Calculated properties

1. HfO2: the (−111) surface of monoclinic HfO2 with 5 F and 1 H added, and 2 O removed, structure 80f30d: PBEsol ΔE vs. initial structure -0.98 eV
2. Si: silicon with 1 B and 1 Si added, structure 6dae46: PBEsol ΔE vs. initial structure 0.00 eV
3. ZrO2: monoclinic ZrO2 with 2 C and 1 Y added, and 1 Zr removed, in charge state −1, structure 319a53: PBEsol ΔE vs. initial structure -3.80 eV
4. GaN: GaN with 1 F, 1 N and 1 Si added, and 1 Ga removed, structure fcb286: PBEsol ΔE vs. initial structure 0.01 eV
5. MoS2: monolayer MoS2 with 2 Ni and 1 Re added, and 1 Mo and 1 S removed, structure 61f67a: PBEsol ΔE vs. initial structure -0.29 eV
6. Al2O3: α-Al2O3 with 1 Ga and 1 O added, and 1 Al removed, structure 574e94: PBEsol ΔE vs. initial structure -0.33 eV
7. AlN: AlN with 1 C, 2 Sc and 1 H added, and 2 Al and 1 N removed, in charge state +1, structure 7bda07: r²SCAN ΔE vs. initial structure -0.53 eV
8. SiC: 4H-SiC with 2 Al and 3 C added, and 2 Si removed, in charge state −1, structure b40487: PBEsol ΔE vs. initial structure -8.06 eV
9. MgO: MgO with 1 C, 1 O and 3 H added, and 1 Mg removed, in charge state +1, structure 0568ec: PBEsol ΔE vs. initial structure 2.62 eV
10. SiO2: α-quartz with 1 F, 1 N and 3 H added, in charge state −1, structure 443a34: PBEsol ΔE vs. initial structure -0.89 eV
11. TiN: the TiN(001) surface with 1 Cl and 2 H added, and 1 N removed, structure 599807: PBEsol ΔE vs. initial structure -0.37 eV